First-principles data

With r2SCAN on r2SCAN+rVV10 geometries, we obtain for a Hf atom (in C9H24HfN3; bonded to 3 N, and to Ge of the surface) of the adsorbed product of the step Ge-H* + Hf(NEtMe)4 → Ge-Hf(NEtMe)3* + HNEtMe on Ge(100)-(2×1), with one H on each dimer atom (coverage 0.78 per nm²) (remark: the product may have lower forms) a ground-state Bader charge of Hf of 2.15 e, an atoms-in-molecules (AIM) charge on Hf with the core vacancy present and its charge counted of 2.00 e and a change in adsorbate Bader electron population from the ground state to the core-hole state (overestimates electron transfer) of 0.43.

With r2SCAN+rVV10, we obtain for ZrO2:Sc (Pca2₁, 6.25% cation-site substitution, 1.56% of O sites vacant for charge balance) ((001) film, in-plane biaxial strain 0%, a single quasi-random Zr30Sc2O63 configuration) (remark: not checked against measurements) a cell length a of 5.260 angstrom, a b lattice parameter of 5.060 angstrom and a cell length c of 5.094 angstrom.

Calculations on CHCHCHO(a) → CCHCHO(a) + H(a) on the Cu(111) facet with harmonic transition-state theory on r2SCAN+rVV10//rev-vdW-DF2 (remark: the same calculation in rev-vdW-DF2 missed its lab check on barriers) yield a log10 of the rate constant of the forward reaction in s⁻¹ at 200 °C of 3.8, a log10 of the rate constant of the forward reaction in s⁻¹ at 300 °C of 5.5, a log10 of the rate constant of the forward reaction in s⁻¹ at 400 °C of 6.6 and a log10(k_rev/s⁻¹) at 300 °C, per site at unit coverages of 7.3.

With r2SCAN+rVV10//rev-vdW-DF2, we obtain for BiCl3(s) (molecular crystal, space group Pnma) (remark: the same calculation in rev-vdW-DF2 missed its lab check on differences between like compounds; the crystal's bond lengths may be wrong, to judge by measurements; the molecule's bonding changes as it leaves the crystal) a sublimation energy excluding zero-point and thermal contributions of 130.5 kJ/mol and a solid-to-gas enthalpy change at 298 K of 125.7 kJ/mol.